Computed values

SCAN predicts that MoW3GeSi7 (space group Amm2) has an average DOS within approximately ±0.4 eV of the Fermi level of 0.112 states/eV per atom.
LDA predicts that V_H (q = 0) (14-fold site) in La2H5 (space group I41/amd) (28-atom simulation cell) (remark: doubtful: the average over energy may be far from the value at the Fermi level itself, and can even change the other way) has an average DOS within approximately ±0.4 eV of the Fermi level of 0.191 states/eV per atom.
RPBE predicts that LuNi2B2C (space group I4/mmm) (remark: doubtful: the average over energy may be far from the value at the Fermi level itself, and can even change the other way) has an average DOS within approximately ±0.4 eV of the Fermi level of 0.414 states/eV per atom.
PBE gives Ti5CN4 (space group R-3m) an average DOS within approximately ±0.4 eV of the Fermi level of 0.390 states/eV per atom.
optB88-vdW predicts that H_i (q = 0) in NbSe2 (space group P63/mmc) (24-atom simulation cell) (remark: doubtful) has an average DOS within approximately ±0.4 eV of the Fermi level of 0.580 states/eV per atom.
LDA predicts that Pb substituting for Ge (site 1 of 2) in PtPd3Ge2Si2 (space group Pm) (25% Pb) has an average DOS within approximately ±0.4 eV of the Fermi level of 0.275 states/eV per atom.
PBE+rVV10L gives Pt4Os (space group R-3m) an average DOS within approximately ±0.4 eV of the Fermi level of 1.158 states/eV per atom.
PBEsol gives Zn_Pt (10-fold site) in PtIrGeSi (space group Pm) (-1.5% biaxial strain in the (001) plane (indexed on the ordered cell), 25% Zn doping) an average DOS within approximately ±0.4 eV of the Fermi level of 0.285 states/eV per atom.
PBE predicts that GaInNAs (space group P3m1) has an average DOS within approximately ±0.4 eV of the Fermi level of 0.108 states/eV per atom.
PBEsol predicts that N_O (4-fold site) in NiNd2O4 (space group I4/mmm) (12.5% N-doped) has an average DOS within approximately ±0.4 eV of the Fermi level of 1.630 states/eV per atom, a spin polarization near the Fermi level of 87.36 %, a net spin magnetisation per cell of 9.301 μ_B and a maximum site-projected spin moment of 2.558 μ_B.
r2SCAN+D3(BJ) gives Cu2ThSi2 (space group I4/mmm) an average DOS within approximately ±0.4 eV of the Fermi level of 0.262 states/eV per atom.
PBEsol gives V_B (q = 0) in AlB2-type HfB2 (space group P6/mmm) (24-atom simulation cell) an average DOS within approximately ±0.4 eV of the Fermi level of 0.239 states/eV per atom.
r2SCAN predicts that V_N (q = 0) (site 3 of 3) in Zr3CN2 (space group P-1) (24-atom simulation cell) has an average DOS within approximately ±0.4 eV of the Fermi level of 0.291 states/eV per atom.
r2SCAN gives CuO (space group P42/mmc) an average DOS within approximately ±0.4 eV of the Fermi level of 0.561 states/eV per atom.
TPSS gives Ag substituting for Pt (site 3 of 4) in Pt4SiGe3 (space group Pm) (25% Ag) an average DOS within approximately ±0.4 eV of the Fermi level of 0.326 states/eV per atom.
rVV10 gives Ta3Ge5Si (space group C2) an average DOS within approximately ±0.4 eV of the Fermi level of 0.315 states/eV per atom.
PBE gives Lu substituting for Y in YRu3B2 (space group P6/mmm) (25% Lu) an average DOS within approximately ±0.4 eV of the Fermi level of 0.671 states/eV per atom.
revPBE predicts that SnSi4GeC4 (space group Cm) has an average DOS within approximately ±0.4 eV of the Fermi level of 0.085 states/eV per atom.
PBE gives Zn_Li in Ga2RuLi (space group Fm-3m) (1/8 substitution) an average DOS within approximately ±0.4 eV of the Fermi level of 0.407 states/eV per atom.
r2SCAN predicts that Al3GaTi4 (space group Pmmm) has an average DOS within approximately ±0.4 eV of the Fermi level of 0.753 states/eV per atom.
PBEsol gives a neutral Al vacancy in Nb6AlIn (space group Pm-3) (32-atom cell) an average DOS within approximately ±0.4 eV of the Fermi level of 1.253 states/eV per atom.
PBE+D3 gives BiNaH6 (space group R-3) an average DOS within approximately ±0.4 eV of the Fermi level of 0.066 states/eV per atom.
PBE+D3(BJ) gives V_Se (q = 0) in MoTaS2Se2 (space group P-6m2) (24-atom simulation cell) an average DOS within approximately ±0.4 eV of the Fermi level of 0.438 states/eV per atom.
LDA predicts that Al (remark: doubtful) has an average DOS within approximately ±0.4 eV of the Fermi level of 0.372 states/eV per atom.
PBEsol gives Ni_Ge (q = 0) (next to 4 Hf, 4 Ni and 1 Pd) in Ni2PdHfGe2 (space group P4mm) (24-atom simulation cell) an average DOS within approximately ±0.4 eV of the Fermi level of 0.782 states/eV per atom.
r2SCAN gives Sb_Ge (site 3 of 4) in Si2CGe (space group Cm) (1/8 substitution) an average DOS within approximately ±0.4 eV of the Fermi level of 0.145 states/eV per atom.
r2SCAN+D3(BJ) gives I_Se in NbTa3S7Se (space group P3m1) (1/4 substitution) (remark: doubtful: the cells may differ in a second way, such as a distortion that only some of them made, so their differences needn't come from the stated change) an average DOS within approximately ±0.4 eV of the Fermi level of 0.516 states/eV per atom.
PBE gives Pb_In in InTl (space group R-3m) (1/16 substitution) an average DOS within approximately ±0.4 eV of the Fermi level of 0.557 states/eV per atom.
LDA gives Y_Hf in cubic Laves phase V2Hf (1/8 substitution) an average DOS within approximately ±0.4 eV of the Fermi level of 1.683 states/eV per atom.
r2SCAN gives Co substituting for Ni (16-fold site) in ZrNi5 (space group F-43m) (1 in 20) (remark: doubtful) an average DOS within approximately ±0.4 eV of the Fermi level of 0.786 states/eV per atom, a spin polarization near the Fermi level of -40.91 % and a net spin magnetisation per cell of 6.831 μ_B.
PBEsol gives BiTl2Rb (space group I4/mmm) (-0.8% biaxial strain in the (001) plane) an average DOS within approximately ±0.4 eV of the Fermi level of 0.230 states/eV per atom.
PBE gives a neutral O interstitial in HfN (space group P63/mmc) (36-atom cell) an average DOS within approximately ±0.4 eV of the Fermi level of 0.227 states/eV per atom.